DFT results

We ran transition-state theory with Eckart tunneling on ωB97M-V//ωB97X-D3(BJ) on the gas-phase ligand-exchange reaction SiH<sub>2</sub>ClCH<sub>3</sub> + AlH<sub>3</sub> → SiH<sub>3</sub>Cl + AlH<sub>2</sub>(CH<sub>3</sub>) (remark: not checked against measurements) and found that its log10 rate constant (cm3 molecule-1 s-1, 100 °C, high-P limit) is -25.8, its log10 rate constant (cm3 molecule-1 s-1, 200 °C, high-P limit) is -23.3, its log10 rate constant (cm3 molecule-1 s-1, 300 °C, high-P limit) is -21.6 and its log10 rate constant (cm3 molecule-1 s-1, 400 °C, high-P limit) is -20.4.

We ran transition-state theory with Eckart tunneling on PW6B95-D3(BJ)//ωB97X-D3(BJ) on gas-phase abstraction from CrO<sub>2</sub>Cl<sub>2</sub> by SiH<sub>3</sub> to form CrO<sub>2</sub>Cl and SiH<sub>3</sub>Cl (remark: not checked against measurements; overstated, as the saddle lies below the reactants) and found that its log10 rate constant (cm3 molecule-1 s-1, 100 °C, high-P limit) is -9.6, its log10 rate constant (cm3 molecule-1 s-1, 200 °C, high-P limit) is -10.1, its log10 rate constant (cm3 molecule-1 s-1, 300 °C, high-P limit) is -10.5 and its log10 rate constant (cm3 molecule-1 s-1, 400 °C, high-P limit) is -10.7.

We ran transition-state theory with Eckart tunneling on PW6B95-D3(BJ)//ωB97X-D3(BJ) on the gas-phase ligand exchange Co(tmeda)Cl2 + SiH2I2 → Co(tmeda)ClI + SiH2ClI (tmeda: tetramethylethylenediamine) (remark: not checked against measurements) and found that its log10 rate constant (cm3 molecule-1 s-1, 100 °C, high-P limit) is -21.4, its log10 rate constant (cm3 molecule-1 s-1, 200 °C, high-P limit) is -20.3, its log10 rate constant (cm3 molecule-1 s-1, 300 °C, high-P limit) is -19.6 and its log10 rate constant (cm3 molecule-1 s-1, 400 °C, high-P limit) is -19.1.

When the gas-phase ligand exchange MoCl4 + Al(C2H5)3 → Mo(C2H5)Cl3 + Al(C2H5)2Cl is calculated with transition-state theory with Eckart tunneling on r2SCAN-D4//ωB97X-D3(BJ) (ωB97X-V for some structures) (remark: not checked against measurements; in ωB97M-V at 300 °C it's limited by collisions, so only an upper bound; a far lower saddle may exist; overstated, as the saddle lies below the reactants), the log10 rate constant (cm3 molecule-1 s-1, 100 °C, high-P limit) is -9.6, the log10 rate constant (cm3 molecule-1 s-1, 200 °C, high-P limit) is -9.5, the log10 rate constant (cm3 molecule-1 s-1, 300 °C, high-P limit) is -9.5 and the log10 rate constant (cm3 molecule-1 s-1, 400 °C, high-P limit) is -9.5.

We ran transition-state theory with Eckart tunneling on PW6B95-D3(BJ)//ωB97X-D3(BJ) on the gas-phase oxidative-addition pathway from Rh(CH<sub>2</sub>CHCH<sub>2</sub>)(CO) + N<sub>2</sub>H<sub>4</sub> to Rh(CH<sub>2</sub>CHCH<sub>2</sub>)(NH<sub>2</sub>)<sub>2</sub>(CO) (remark: the same calculation in ωB97M-V missed its lab check on rates; spin-contaminated; may be far slower at low pressure) and found that its log10 rate constant (cm3 molecule-1 s-1, 100 °C, high-P limit) is -24.5, its log10 rate constant (cm3 molecule-1 s-1, 200 °C, high-P limit) is -22.4, its log10 rate constant (cm3 molecule-1 s-1, 300 °C, high-P limit) is -21.0 and its log10 rate constant (cm3 molecule-1 s-1, 400 °C, high-P limit) is -19.9.

We ran transition-state theory with Eckart tunneling on PW6B95-D3(BJ)//ωB97X-D3(BJ) on the gas-phase abstraction SiH(N(CH3)2)3 + NH2 → SiH(N(CH2)(CH3))(N(CH3)2)2 + NH3 and found that its log10 rate constant (cm3 molecule-1 s-1, 100 °C, high-P limit) is -13.2, its log10 rate constant (cm3 molecule-1 s-1, 200 °C, high-P limit) is -13.2, its log10 rate constant (cm3 molecule-1 s-1, 300 °C, high-P limit) is -13.1 and its log10 rate constant (cm3 molecule-1 s-1, 400 °C, high-P limit) is -13.1.

When the gas-phase proton-transfer reaction W(OH)₂Cl₄ + H₂O → W(OH)₃Cl₃ + HCl is calculated with transition-state theory with Eckart tunneling on PW6B95-D3(BJ)//ωB97X-D3(BJ) (remark: the same calculation in ωB97M-V missed its lab check on rates), the log10 rate constant (cm3 molecule-1 s-1, 100 °C, high-P limit) is -24.0, the log10 rate constant (cm3 molecule-1 s-1, 200 °C, high-P limit) is -21.8, the log10 rate constant (cm3 molecule-1 s-1, 300 °C, high-P limit) is -20.4 and the log10 rate constant (cm3 molecule-1 s-1, 400 °C, high-P limit) is -19.4.

We ran transition-state theory with Eckart tunneling on PW6B95-D3(BJ)//ωB97X-D3(BJ) on the gas-phase reaction MoO<sub>2</sub>Cl<sub>2</sub> + CH<sub>3</sub>CH<sub>2</sub>OH → MoO<sub>2</sub>(CH<sub>3</sub>CH<sub>2</sub>O)Cl + HCl (remark: the same calculation in ωB97M-V missed its lab check on rates) and found that its log10 rate constant (cm3 molecule-1 s-1, 100 °C, high-P limit) is -18.9, its log10 rate constant (cm3 molecule-1 s-1, 200 °C, high-P limit) is -18.1, its log10 rate constant (cm3 molecule-1 s-1, 300 °C, high-P limit) is -17.5 and its log10 rate constant (cm3 molecule-1 s-1, 400 °C, high-P limit) is -17.1.

When the gas-phase protolysis Ni(EtCp)2 + HCOOH → Ni(EtCp)(HCOO) + EtCpH (EtCpH: 1-ethylcyclopentadiene) is calculated with transition-state theory with Eckart tunneling on ωB97M-V//ωB97X-D3(BJ) (remark: this method missed its lab check on rates), the log10 rate constant (cm3 molecule-1 s-1, 100 °C, high-P limit) is -23.5, the log10 rate constant (cm3 molecule-1 s-1, 200 °C, high-P limit) is -21.9, the log10 rate constant (cm3 molecule-1 s-1, 300 °C, high-P limit) is -20.7 and the log10 rate constant (cm3 molecule-1 s-1, 400 °C, high-P limit) is -19.8.

We ran transition-state theory with Eckart tunneling on PBE0-D3(BJ)//ωB97X-D3(BJ) on gas-phase abstraction from Pt(CH<sub>3</sub>)<sub>2</sub>(CO)<sub>2</sub> by CH<sub>3</sub> to form Pt(CH<sub>2</sub>)(CH<sub>3</sub>)(CO)<sub>2</sub> and CH<sub>4</sub> (remark: not checked against measurements) and found that its log10 rate constant (cm3 molecule-1 s-1, 100 °C, high-P limit) is -16.7, its log10 rate constant (cm3 molecule-1 s-1, 200 °C, high-P limit) is -16.1, its log10 rate constant (cm3 molecule-1 s-1, 300 °C, high-P limit) is -15.6 and its log10 rate constant (cm3 molecule-1 s-1, 400 °C, high-P limit) is -15.2.

When the gas-phase oxidative-addition pathway from W(CO)<sub>5</sub> + HBr to WHBr(CO)<sub>5</sub> is calculated with transition-state theory with Eckart tunneling on r2SCAN-D4//ωB97X-D3(BJ) (remark: the same calculation in ωB97M-V missed its lab check on rates; in ωB97M-V at 300 °C it's limited by collisions, so only an upper bound; part of the path wasn't followed, so the barrier may be higher; overstated, as the saddle lies below the reactants; may be far slower at low pressure), the log10 rate constant (cm3 molecule-1 s-1, 100 °C, high-P limit) is -9.6, the log10 rate constant (cm3 molecule-1 s-1, 200 °C, high-P limit) is -9.5, the log10 rate constant (cm3 molecule-1 s-1, 300 °C, high-P limit) is -9.5 and the log10 rate constant (cm3 molecule-1 s-1, 400 °C, high-P limit) is -9.6.

We ran transition-state theory with Eckart tunneling on ωB97M-V//ωB97X-D3(BJ) on the gas-phase abstraction Co(EtCp)2 + OH → Co(cyclo[C(CHCH3)CHCHCHCH])(EtCp) + H2O (remark: not checked against measurements; overstated, as the saddle lies below the reactants) and found that its log10 rate constant (cm3 molecule-1 s-1, 100 °C, high-P limit) is -9.4, its log10 rate constant (cm3 molecule-1 s-1, 200 °C, high-P limit) is -9.8, its log10 rate constant (cm3 molecule-1 s-1, 300 °C, high-P limit) is -10.3 and its log10 rate constant (cm3 molecule-1 s-1, 400 °C, high-P limit) is -10.6.